DFT results

methylated amorphous SiO2 (a model of SiOCH), with 2.8 Si-CH3 and 1.4 OH per nm², reaction O-H* + Hf(MeCp)2Me(OMe) → O-Hf(MeCp)2(OMe)* + CH4 (Hf(MeCp)2Me(OMe) = methoxo(methyl)bis(methylcyclopentadienyl)hafnium), 1.45 nm² cell, gas at 10 Pa by transition-state theory on optB88-vdW//r2SCAN+rVV10 (remark: r2SCAN+rVV10 missed its lab check on sticking probabilities; one patch of a glass that a learned potential made; the slab may have a lower form; with estimated vibrations) -> log10 of the net turnover frequency in s⁻¹ at 150 °C, neglecting competing reactions 2.3, log10 of the net turnover frequency in s⁻¹ at 250 °C, neglecting competing reactions 1.3, log10 of the net turnover frequency in s⁻¹ at 350 °C, neglecting competing reactions 0.6, log10 of the net turnover frequency in s⁻¹ at 450 °C, neglecting competing reactions 0.2
amorphous Si3N4 with 4.3 NH2 and 4.3 NH per nm², reaction RuCpEt(CO)2 → Ru(C5H5)Et(CO)* + CO (RuCpEt(CO)2 = dicarbonyl(cyclopentadienyl)(ethyl)ruthenium), 1.16 nm² cell, gas at 10 Pa by transition-state theory on ωB97M-V//r2SCAN+rVV10 (remark: r2SCAN+rVV10 missed its lab check on sticking probabilities; an approximate top, which may be no true saddle; its edge-sharing tetrahedra may be unusually reactive; one patch of a glass that a learned potential made; the slab has a lower form; with estimated vibrations) -> log10 of the net turnover frequency in s⁻¹ at 150 °C, neglecting competing reactions -14.9, log10 of the net turnover frequency in s⁻¹ at 250 °C, neglecting competing reactions -12.2, log10 of the net turnover frequency in s⁻¹ at 350 °C, neglecting competing reactions -10.3, log10 of the net turnover frequency in s⁻¹ at 450 °C, neglecting competing reactions -8.9